Cs2CoO3 in Cmce by r2SCAN+U => field gradient Vzz (Co) -7.71 ×10²¹ V/m², field gradient's asymmetry (Co) 0.39, quadrupole coupling size (Co) 78.3 MHz, highest NQR line (Co) 16.5 MHz
K3DyAs2S8 in C2/c by r2SCAN+rVV10 => field gradient Vzz (As) -4.02 ×10²¹ V/m², field gradient's asymmetry (As) 0.11, quadrupole coupling size (As) 30.2 MHz, highest NQR line (As) 15.1 MHz
Hg2PaF6 in P-31m by DFT-r2SCAN => field gradient Vzz (F) 3.32 ×10²¹ V/m², field gradient's asymmetry (F) 0.30
C20H20AsF6O4S12 in P-1 by r2SCAN+rVV10 => field gradient Vzz (As) -1.28 ×10²¹ V/m², field gradient's asymmetry (As) 0.51, quadrupole coupling size (As) 9.63 MHz, highest NQR line (As) 5.02 MHz